DFT results

Q: What does transition-state theory on optB88-vdW//r2SCAN+rVV10 give for the reaction O-[C6H15Si]* + MoCl5 → O-MoCl4* + [C6H15Si]Cl at a full inhibitor layer of butyl(dimethylamino)dimethylsilane (bound by SiMe2(nBu)(NMe2) + H* → SiC6H15* + C2H7N; 2.7 per nm²), less one molecule per cell, on amorphous Al₂O₃ film surface with an areal OH density of 7.2/nm² (1.11 nm² surface unit cell, gas-phase pressure of 10 Pa) (remark: not checked against measurements; from a constrained structure, not a true saddle; one patch of a glass that a learned potential made; the reference layer relaxed to a lower form; the slab has a lower form; the true top may be higher; with estimated vibrations)?
A: The log10 of the net rate per site in s⁻¹, ignoring competing reactions (250 °C) is -8.7, the log10 of the net rate per site in s⁻¹, ignoring competing reactions (400 °C) is -7.1 and the log10 of the net rate per site in s⁻¹, ignoring competing reactions (550 °C) is -6.1.

Task: estimate the transition-state theory on optB88-vdW//r2SCAN+rVV10 result for the reaction O-H* + Mo(MeCp)(CO)2(NO) → O-Mo(CO)2(NO)* + MeCpH (Mo(MeCp)(CO)2(NO) = dicarbonyl(methylcyclopentadienyl)(nitrosyl)molybdenum) on TiN(111) terminated by a full O overlayer where the next N plane would sit, with one H per three O (0.93 nm² surface unit cell, gas-phase pressure of 10 Pa) (remark: r2SCAN+rVV10 missed its lab check on sticking probabilities; the path was followed in a higher electronic state).
Answer: log10 of the net rate per site in s⁻¹, ignoring competing reactions (150 °C) -6.6, log10 of the net rate per site in s⁻¹, ignoring competing reactions (250 °C) -5.7, log10 of the net rate per site in s⁻¹, ignoring competing reactions (350 °C) -5.1 and log10 of the net rate per site in s⁻¹, ignoring competing reactions (450 °C) -4.6

Q: What does transition-state theory on ωB97M-V//r2SCAN+rVV10 give for the reaction O-H* + HfCl4 → O-HfCl3* + HCl at a full inhibitor layer of butanethiol (bound by BuSH + OH* → C4H9S* + H2O; 3.3 per nm²) on amorphous HfO₂ film surface with an areal OH density of 6.7/nm² (1.19 nm² surface unit cell, gas-phase pressure of 10 Pa) (remark: not checked against measurements; from a constrained structure, not a true saddle; one patch of a glass that a learned potential made; with estimated vibrations)?
A: The log10 of the net rate per site in s⁻¹, ignoring competing reactions (150 °C) is 3.2, the log10 of the net rate per site in s⁻¹, ignoring competing reactions (250 °C) is 4.1 and the log10 of the net rate per site in s⁻¹, ignoring competing reactions (350 °C) is 4.1.

Task: estimate the transition-state theory on HSE06-D3(BJ)//r2SCAN+rVV10 result for the reaction O-H* + Ru(tmm)(CO)3 → O-Ru(CO)3(tmm·H)* (Ru(tmm)(CO)3 = tricarbonyl(trimethylenemethane)ruthenium) at a full inhibitor layer of CF3COOH (bound by CF3COOH + OH* → C2O2F3* + H2O; 3.4 per nm²) on amorphous SiO₂ film surface with an areal OH density of 4.1/nm² (1.45 nm² surface unit cell, gas-phase pressure of 10 Pa) (remark: not checked against measurements; a higher saddle may lie on the way; from a constrained structure, not a true saddle; one patch of a glass that a learned potential made; the product can fall back, so it assumes a further step that takes 1 s; the slab has a lower form; with estimated vibrations).
Answer: log10 of the net rate per site in s⁻¹, ignoring competing reactions (150 °C) -30.4, log10 of the net rate per site in s⁻¹, ignoring competing reactions (250 °C) -27.4 and log10 of the net rate per site in s⁻¹, ignoring competing reactions (350 °C) -25.3

Task: estimate the transition-state theory on optB88-vdW//r2SCAN+rVV10 result for the reaction [C5H7O2]* + Ru(EtCp)2 → EtCp* + [C5H7O2]Ru(EtCp)* (Ru(EtCp)2 = bis(ethylcyclopentadienyl)ruthenium) at a full inhibitor layer of acetylacetone (enol) (bound by Hacac + OH* → C5H7O2* + H2O; 3.1 per nm²) on amorphous Ta2O5 with 4.7 OH per nm² (1.27 nm² cell, gas at 10 Pa) (remark: not checked against measurements; a higher saddle may lie on the way; crowded by its periodic images; from a constrained structure, not a true saddle; one patch of a glass that a learned potential made; the constraint may raise the top; the product can fall back, so it assumes a further step that takes 1 s; the slab has a lower form; with estimated vibrations).
Answer: log10 of the net rate per site in s⁻¹, ignoring competing reactions (150 °C) -42.4, log10 of the net rate per site in s⁻¹, ignoring competing reactions (250 °C) -37.2 and log10 of the net rate per site in s⁻¹, ignoring competing reactions (350 °C) -33.7

Task: estimate the transition-state theory on optB88-vdW//r2SCAN+rVV10 result for the reaction MoO2Cl2 → MoO2Cl* + Cl* at a full inhibitor layer of butanoic acid (bound by nPrCOOH → C4H7O* + O* + ½ H2; 3.9 per nm²), less one molecule per cell, on clean (110) surface of molybdenum (1.54 nm² surface unit cell, gas-phase pressure of 10 Pa) (remark: not checked against measurements; the product can fall back, so it assumes a further step that takes 1 s; with estimated vibrations).
Answer: log10 of the net rate per site in s⁻¹, ignoring competing reactions (250 °C) -3.8, log10 of the net rate per site in s⁻¹, ignoring competing reactions (400 °C) -3.0 and log10 of the net rate per site in s⁻¹, ignoring competing reactions (550 °C) -2.5

Q: What does transition-state theory on r2SCAN+rVV10 give for the reaction Ru(chd)(CO)3 → C9H7O3Ru* + H* (by C-H scission; Ru(chd)(CO)3 = tricarbonyl(1,3-cyclohexadiene)ruthenium) on Cu₂O(100) with bridging OH at an areal density of 5.6/nm², standing in for copper's native oxide (1.43 nm² surface unit cell, gas-phase pressure of 10 Pa) (remark: this method missed its lab check on sticking probabilities; a by-product's leaving isn't counted; a lower path may exist; the product can fall back, so it assumes a further step that takes 1 s; with estimated vibrations)?
A: The log10 of the net rate per site in s⁻¹, ignoring competing reactions (150 °C) is -14.7, the log10 of the net rate per site in s⁻¹, ignoring competing reactions (250 °C) is -12.2, the log10 of the net rate per site in s⁻¹, ignoring competing reactions (350 °C) is -11.3 and the log10 of the net rate per site in s⁻¹, ignoring competing reactions (450 °C) is -11.7.

Q: What does transition-state theory on optB88-vdW//r2SCAN+rVV10 give for the reaction Hf(OtBu)4 → Hf(OtBu)3* + OtBu* (Hf(OtBu)4 = tetrakis(tert-butoxo)hafnium) on W native oxide, modeled as a-WO₃ with 4.1 OH/nm² (1.46 nm² surface unit cell, gas-phase pressure of 10 Pa) (remark: r2SCAN+rVV10 missed its lab check on sticking probabilities; a higher saddle may lie on the way; one patch of a glass that a learned potential made; the product can fall back, so it assumes a further step that takes 1 s; with estimated vibrations)?
A: The log10 of the net rate per site in s⁻¹, ignoring competing reactions (150 °C) is 0.7, the log10 of the net rate per site in s⁻¹, ignoring competing reactions (250 °C) is -0.5, the log10 of the net rate per site in s⁻¹, ignoring competing reactions (350 °C) is -3.4 and the log10 of the net rate per site in s⁻¹, ignoring competing reactions (450 °C) is -5.5.

Task: estimate the transition-state theory on optB88-vdW//r2SCAN+rVV10 result for the reaction [C5HF6O2]* + Ru(tmm)(CO)3 → [C5HF6O2]Ru(tmm)(CO)2* + CO (Ru(tmm)(CO)3 = tricarbonyl(trimethylenemethane)ruthenium) at a full inhibitor layer of hexafluoroacetylacetone (enol) (bound by Hhfac + NH2* → C5HO2F6* + NH3; 1.7 per nm²), less one molecule per cell, on NH₂/NH-terminated amorphous Si₃N₄ (4.3 NH₂/nm², 4.3 NH/nm²) (1.16 nm² surface unit cell, gas-phase pressure of 10 Pa) (remark: not checked against measurements; its edge-sharing tetrahedra may be unusually reactive; one patch of a glass that a learned potential made; the slab has a lower form; with estimated vibrations).
Answer: log10 of the net rate per site in s⁻¹, ignoring competing reactions (150 °C) -12.6, log10 of the net rate per site in s⁻¹, ignoring competing reactions (250 °C) -10.3 and log10 of the net rate per site in s⁻¹, ignoring competing reactions (350 °C) -8.7

Task: estimate the transition-state theory on r2SCAN+rVV10 result for the reaction [C4H9S]* + AlMe3 → Me* + [C4H9S]AlMe2 (AlMe3 = trimethylaluminium) at a full inhibitor layer of butanethiol (bound by BuSH → C4H9S* + ½ H2; 5.7 per nm²) on bare Ru(0001) (1.57 nm² cell, gas at 10 Pa) (remark: not checked against measurements; from a constrained structure, not a true saddle; the top may be a constrained point on the way into the layer; with estimated vibrations).
Answer: log10 of the net rate per site in s⁻¹, ignoring competing reactions (150 °C) -18.6, log10 of the net rate per site in s⁻¹, ignoring competing reactions (250 °C) -14.8 and log10 of the net rate per site in s⁻¹, ignoring competing reactions (350 °C) -12.3

Q: What does transition-state theory on optB88-vdW//r2SCAN+rVV10 give for the reaction [C4H10O3P]* + MoO2Cl2 → Cl* + [C4H10O3P]MoO2Cl* at a full inhibitor layer of butylphosphonic acid (bound by BuPO3H2 → PC4H10O3* + ½ H2; 5.4 per nm²), less one molecule per cell, on bare Cu(111) (1.48 nm² cell, gas at 10 Pa) (remark: not checked against measurements; from a constrained structure, not a true saddle; the product can fall back, so it assumes a further step that takes 1 s; the reference layer relaxed to a lower form; the top may be a constrained point on the way into the layer; with estimated vibrations)?
A: The log10 of the net rate per site in s⁻¹, ignoring competing reactions (250 °C) is -5.2, the log10 of the net rate per site in s⁻¹, ignoring competing reactions (400 °C) is -7.1 and the log10 of the net rate per site in s⁻¹, ignoring competing reactions (550 °C) is -8.2.

Task: estimate the transition-state theory on r2SCAN+rVV10 result for the reaction MoO2Cl2 → MoO2Cl* + Cl* at a full inhibitor layer of ethanol (bound by EtOH → C2H5O* + H*; 5.1 per nm²) on bare C54-TiSi2(001) (1.57 nm² cell, gas at 10 Pa) (remark: not checked against measurements; from a constrained structure, not a true saddle; the product can fall back, so it assumes a further step that takes 1 s; the slab has a lower form; the top may be a constrained point on the way into the layer; with estimated vibrations).
Answer: log10 of the net rate per site in s⁻¹, ignoring competing reactions (250 °C) 0.5, log10 of the net rate per site in s⁻¹, ignoring competing reactions (400 °C) -2.1 and log10 of the net rate per site in s⁻¹, ignoring competing reactions (550 °C) -4.3

Q: What does transition-state theory on rev-vdW-DF2//r2SCAN+rVV10 give for the reaction C2H3O2* + H2 → AcOH + H* at a full inhibitor layer of acetic acid (bound by AcOH + OH* → C2H3O2* + H2O; 4.5 per nm²) on hydroxylated monoclinic ZrO2(-111), with 4.5 bridging OH per nm² (1.33 nm² cell, gas at 10 Pa) (remark: r2SCAN+rVV10 missed its lab check on layers' densities and losses; an unconfirmed saddle; the loss may only thin the layer; with estimated vibrations)?
A: The log10 of the net rate per site in s⁻¹, ignoring competing reactions (150 °C) is -18.0, the log10 of the net rate per site in s⁻¹, ignoring competing reactions (250 °C) is -13.1, the log10 of the net rate per site in s⁻¹, ignoring competing reactions (350 °C) is -9.8 and the log10 of the net rate per site in s⁻¹, ignoring competing reactions (450 °C) is -7.4.

Task: estimate the transition-state theory on r2SCAN+rVV10 result for the reaction Hf(NMe2)4 → Hf(NMe2)3* + NMe2* (Hf(NMe2)4 = tetrakis(dimethylamido)hafnium) at a full inhibitor layer of hexanethiol (bound by HexSH → C6H13S* + ½ H2; 6.1 per nm²), less one molecule per cell, on clean (110) surface of tungsten (1.48 nm² surface unit cell, gas-phase pressure of 10 Pa) (remark: not checked against measurements; from a constrained structure, not a true saddle; the final products' energy is unknown; the reference layer relaxed to a lower form; with estimated vibrations).
Answer: log10 of the net rate per site in s⁻¹, ignoring competing reactions (150 °C) -79.8, log10 of the net rate per site in s⁻¹, ignoring competing reactions (250 °C) -65.9 and log10 of the net rate per site in s⁻¹, ignoring competing reactions (350 °C) -56.5

Q: What does transition-state theory on optB88-vdW//r2SCAN+rVV10 give for the reaction BuSH → SBu* + H* (by S-H scission; BuSH = butanethiol) on amorphous InGaZnO₄ film surface with an areal OH density of 6.9/nm² (1.16 nm² surface unit cell, gas-phase pressure of 10 Pa) (remark: r2SCAN+rVV10 missed its lab check on sticking probabilities; a lower path may exist; one patch of a glass that a learned potential made; the product can fall back, so it assumes a further step that takes 1 s; the slab has a lower form; with estimated vibrations)?
A: The log10 of the net rate per site in s⁻¹, ignoring competing reactions (150 °C) is 4.4, the log10 of the net rate per site in s⁻¹, ignoring competing reactions (250 °C) is 3.6, the log10 of the net rate per site in s⁻¹, ignoring competing reactions (350 °C) is 1.0 and the log10 of the net rate per site in s⁻¹, ignoring competing reactions (450 °C) is -1.1.

Task: estimate the transition-state theory on r2SCAN+rVV10 result for the reaction OH* + BuSH → SBu* + H2O (BuSH = butanethiol) on amorphous TiO₂ film surface with an areal OH density of 4.1/nm² (1.46 nm² surface unit cell, gas-phase pressure of 10 Pa) (remark: this method missed its lab check on sticking probabilities; one patch of a glass that a learned potential made).
Answer: log10 of the net rate per site in s⁻¹, ignoring competing reactions (150 °C) 2.1, log10 of the net rate per site in s⁻¹, ignoring competing reactions (250 °C) 2.1, log10 of the net rate per site in s⁻¹, ignoring competing reactions (350 °C) 2.1 and log10 of the net rate per site in s⁻¹, ignoring competing reactions (450 °C) 2.1